Calculated properties

r2SCAN+D3(BJ) predicts that monoclinic C30H10F6N2O4S2 (space group P21/c) (at 2 GPa) has a maximum distance from H to its first-shell neighbors of 1.081 Å and a ΔV/V_0 of -9.824 %.
r2SCAN+D3(BJ) predicts that monoclinic C6H6O4 (space group P21) (at 2 GPa) has a maximum distance from H to its first-shell neighbors of 1.092 Å and a ΔV/V_0 of -10.13 %.
HSE06+D3 gives C10H4Cl2N2S (space group P-1) (at 6 GPa) a maximum distance from H to its first-shell neighbors of 1.080 Å and a ΔV/V_0 of -22.40 %.
r2SCAN+D3(BJ) gives C3H5N5 (space group P21/c) (at 4 GPa) a maximum distance from H to its first-shell neighbors of 1.086 Å and a ΔV/V_0 of -15.60 %.
HSE06+D3 predicts that triclinic C7H3ClN2O2 (space group P-1) (+2.25% biaxial strain in the (001) plane) has a maximum distance from H to its first-shell neighbors of 1.083 Å and a strain perpendicular to the (001) plane of -1.653 %.
HSE06+D3 gives C8H4N2 (space group P21/c) (at 2 GPa) a maximum distance from H to its first-shell neighbors of 1.080 Å and a ΔV/V_0 of -11.60 %.
HSE06+D3 predicts that orthorhombic C4H5NO3 (space group P212121) (at 1 GPa) has a maximum distance from H to its first-shell neighbors of 1.091 Å and a ΔV/V_0 of -6.314 %.
HSE06+D3 gives triclinic C8H16N2O8S2 (space group P-1) (at 3 GPa) a maximum distance from H to its first-shell neighbors of 1.336 Å and a ΔV/V_0 of -10.00 %.
r2SCAN+D3(BJ) gives Na2H11PO8 (space group Pmn21) (-1.5% uniaxial strain along [100]) a maximum distance from H to its first-shell neighbors of 1.409 Å and an average Poisson strain of 0.411 %.
r2SCAN+D3(BJ) gives triclinic C20H10N2 (space group P-1) (at 6 GPa) a maximum distance from H to its first-shell neighbors of 1.082 Å and a ΔV/V_0 of -19.03 %.
HSE06+D3 gives orthorhombic C3H3BrO2 (space group Cmc21) (at 1 GPa) a maximum distance from H to its first-shell neighbors of 1.099 Å and a ΔV/V_0 of -6.763 %.
r2SCAN+D3(BJ) predicts that monoclinic C6H2Cl2O4 (space group P21/c) (at 6 GPa) has a maximum distance from H to its first-shell neighbors of 1.002 Å and a ΔV/V_0 of -17.25 %.
r2SCAN+D3(BJ) gives monoclinic C5H4N2Se2 (space group P21/m) (+2% biaxial strain in the (010) plane) a maximum distance from H to its first-shell neighbors of 1.085 Å and a strain perpendicular to the (010) plane of -0.803 %.
HSE06+D3 predicts that C4H2N4S4 (space group C2/c) (at 1.5 GPa) has a maximum distance from H to its first-shell neighbors of 1.082 Å and a ΔV/V_0 of -10.60 %.
r2SCAN+D3(BJ) gives C7H3IN4 (space group P21) (at 4.5 GPa) a maximum distance from H to its first-shell neighbors of 1.078 Å and a ΔV/V_0 of -17.23 %.
r2SCAN+D3(BJ) predicts that C22H10Cl4N2 (space group P-1) has a maximum distance from H to its first-shell neighbors of 1.086 Å.